First-principles data

Compound, Symmetry, Case, Functional, Remark, Result
α-cristobalite SiO₂(101) surface with 4.9 single silanol groups per nm², -, "band of the bend of OH bonded to Si (the lower in wavenumber of 2 such; one mode per cell) at the reacting site before the step Mo(CO)6 → Mo(CO)5* + CO, 1.6 nm² cell", rev-vdW-DF2, such values missed their lab check in r2SCAN+rVV10, vibrational frequency in the harmonic approximation 909 1/cm
clean Si(001)-2×1, -, "band of the skeletal bend at C bonded to four Si (mixed with the C-Si stretch of SiH3 bonded to C; one mode per cell) at the reacting site after the step SiH4(g) → SiH3* + H* (at the two atoms of one dimer (bare Si and bare C)), 2.4 nm² cell", GGA-PBEsol, the product may have lower forms, vibrational frequency in the harmonic approximation 723 1/cm
wurtzite GaN, P63mc, "N on Ga's site, charge 0, C3v symmetry, local vibrational mode: the highest of 4 found about its light atoms", RPBE at r2SCAN's lattice, the structure may be metastable in r2SCAN; further local modes may be missing; may depend on the cell's size and k-points; may lie within the host's longitudinal optical band, vibrational frequency in the harmonic approximation 745 1/cm
bixbyite In₂O₃, -, "C_O-Ge_In, charge +3, C1 symmetry, local vibrational mode: the 4th highest of 4", r²SCAN, "its lab check passed, but had no case like this", vibrational frequency in the harmonic approximation 670 1/cm; ω_harm (¹²C → ¹³C at the defect's C) 657 1/cm
monoclinic HfO₂, P2₁/c, "Bᵢ, charge +3, C1 symmetry, local vibrational mode: the 3rd highest of 3, mostly of atoms other than the defect's B", PBEsol at r2SCAN's lattice, "its lab check passed, but had no case like this; the structure may be metastable in r2SCAN; may lie within the host's longitudinal optical band", vibrational frequency in the harmonic approximation 842 1/cm
gaseous LaOBr⁺, -, "doublet, cation of: bromooxolanthanum", ωB97X-D3(BJ), -, harmonic frequency 1 of 3 (lowest to highest) 80 1/cm; harmonic frequency 2 of 3 (lowest to highest) 290 1/cm; harmonic frequency 3 of 3 (lowest to highest) 556 1/cm
corundum (Al₂O₃), -, "Hᵢ, charge +1, C1 symmetry, local vibrational mode: the 2nd highest of 3, a bend or wag of H across its bond to O", PBEsol at r2SCAN's lattice, -, vibrational frequency in the harmonic approximation 1296 1/cm
InGaZnO₄, P2/m, "v_In-Hᵢ, Ga and Zn ordered in rows, charge -2, Cs symmetry, local vibrational mode: the 2nd highest of 3, a bend or wag of H across its bond to O", PBEsol at r2SCAN's lattice, -, vibrational frequency in the harmonic approximation 809 1/cm
2H-WSe2, P63/mmc, "interstitial H next to interstitial H, 2H polytype, at the measured lattice, charge 0, Ci but nearly C2h symmetry, local vibrational mode: the highest of 5, mainly a stretch of H-H", HSE, -, vibrational frequency in the harmonic approximation 4199 1/cm
"β-Si₃N₄(0001) (NH₂: 6.0 nm⁻², NH: 6.0 nm⁻²)", -, "band of the umbrella of CH3 bonded to O (3 modes per cell) at the reacting site after the step N-H* + Hf(OMe)4 → N-Hf(OMe)3* + MeOH, 1.5 nm² cell", r2SCAN+rVV10, such values missed their lab check in r2SCAN+rVV10; the product may have lower forms, intensity-weighted centroid of the harmonic frequencies 1459 1/cm; harmonic vibrational frequency upon H-to-D isotopic substitution 1062 1/cm
gaseous PFBr, -, name: bromofluorophosphorus, ωB97X-D3(BJ), -, harmonic frequency 1 of 3 (lowest to highest) 240 1/cm; harmonic frequency 2 of 3 (lowest to highest) 452 1/cm; harmonic frequency 3 of 3 (lowest to highest) 849 1/cm
cubic diamond (C), -, "Cᵢ-Hᵢ, charge +1, Cs symmetry, local vibrational mode: the highest of 6 found about its light atoms, mainly a stretch of C-H", r²SCAN, -, vibrational frequency in the harmonic approximation 3797 1/cm; harmonic frequency with the defect's H replaced by D 2772 1/cm; ω_harm (¹²C → ¹³C at the defect's C) 3788 1/cm
MgO, Fm-3m, "interstitial H next to interstitial H, charge 0, C3v symmetry, local vibrational mode: the 3rd highest of 4, mainly a rattling of the whole H2 molecule, 2-fold degenerate", RPBE at r2SCAN's lattice, the structure may be metastable in r2SCAN; the structure changed as it relaxed, vibrational wavenumber in the harmonic approximation using a cell with 78 sites and a single k point 1139 1/cm
diamond-cubic Ge, Fd-3m, "S_Ge-Oᵢ, at the measured lattice, charge 0, C1 symmetry, local vibrational mode: the 3rd highest of 4, mainly a stretch of Ge-S", r²SCAN, -, vibrational frequency in the harmonic approximation 357 1/cm; vibrational wavenumber in the harmonic approximation using a cell with 64 sites and a single k point 353 1/cm; harmonic frequency with ³⁴S substituted for the defect's ³²S 348 1/cm
gaseous ZrOI⁺, -, "singlet, cation of: iodooxozirconium", ωB97X-D3(BJ), -, harmonic frequency 1 of 3 (lowest to highest) 164 1/cm; harmonic frequency 2 of 3 (lowest to highest) 297 1/cm; harmonic frequency 3 of 3 (lowest to highest) 1072 1/cm
4H-SiC, P63mc, "C on Si's site next to F on C's site, 4H polytype, charge +3, Cs symmetry, local vibrational mode: the 2nd highest of 2", RPBE at r2SCAN's lattice, may lie within the host's longitudinal optical band, vibrational frequency in the harmonic approximation 1019 1/cm